Calculated properties

compound & space group & case & method & remark & result \\
\hline
bare Co(0001) & - & surface Co atom (bonded to 9 Co, and to Cl and Mo of the adsorbate; 0.3 Å above the adsorbate-free surface's top heavy atom) beside the adsorbed product of the step MoO2Cl* → MoO2* + Cl* (earlier: MoO2Cl2 dissociates at its bond to Cl), coverage 1.19 per nm² & r2SCAN ΔSCF on r2SCAN+rVV10 geometries & its lab check passed, but had no case like this; the product may have lower forms; about the mean of a spin-split line & ΔBE(Co 2p3/2) vs. the substrate peak -0.13 eV; ΔBE_initial(Co 2p3/2) vs. substrate peak -0.11 eV; final-state component of the Co 2p3/2 CLS (referenced to the substrate line) -0.02 eV \\
gas-phase ligand-exchange TS for SiCl(CH$_{3}$)$_{3}$ + BH$_{3}$ → SiHCl(CH$_{3}$)$_{2}$ + BH$_{2}$CH$_{3}$ & - & singlet-state reaction & ωB97X-D3(BJ) & - & B-C distance (forming bond) 1.68 Å; Mayer bond order between the bond-forming B and C atoms 0.85 \\
H–Si(111) (one H on each surface Si) & - & ordered monolayer of the alkene C14H12 (Si-H* + R-CH=CH2 → Si-CH2CH2R*, R = biphenyl-4-yl), grafting density 3.91 molecules/nm², 2 per simulation cell & optB88-vdW on rev-vdW-DF2 geometries & not checked against measurements & energy of reaction per attached molecule starting from the unfunctionalised substrate and the gas (negative if downhill) -2.29 eV \\
alpha-quartz silicon dioxide & - & phosphorus-on-silicon substitution paired with a gallium-on-silicon substitution, charge 0, atom: Ga with 4 O at 1.78 to 1.90 Å, part of the defect & r2SCAN ΔSCF & such values missed their lab check, which had only other elements & Ga 2p core-level binding energy shift relative to substitutional Ga on the Si site in charge state -1 1.35 eV; initial-state contribution to the Ga 2p core-level shift relative to substitutional Ga on the Si site in charge state -1 1.34 eV; core-hole screening contribution to the Ga 2p binding-energy shift with respect to substitutional Ga_Si with charge -1 0.01 eV \\
the gas-phase dissociative electron attachment e⁻ + AlH2F → AlHF⁻ + H & - & - & r2SCAN-D4//ωB97X-D3(BJ) & not checked against measurements & 0 K thermochemical threshold energy 2.26 eV \\
isolated As⁰–In⁰ atom pair & - & positive sign corresponds to δ+ on In, lowest electronic state obtained & scalar-relativistic r2SCAN & - & permanent dipole moment (PDM) at R = 2.2 Å 1.86 D; permanent dipole moment (PDM) at R = 2.4 Å 2.33 D \\
Ru$_{2}$Si & Pnma & migration of a lattice Si atom into a neighboring V_Si site, 3.47 Å hop along (-0.5, 0, -0.3) in fractional coordinates & RPBE + a wind-force scattering model & the same calculation in r2SCAN missed its lab check; its sign is often wrong in transition metals & wind effective valence times resistivity, K, with the current parallel to the atomic jump (negative sign for a wind force along the electron flow) 136 μΩ·cm \\
Cl-loss channel forming GaCl(OH)⁻ in DEA to gaseous GaCl$_{2}$(OH) & - & - & r2SCAN-D4//ωB97X-D3(BJ) & not checked against measurements & 0 K thermochemical threshold energy 1.59 eV \\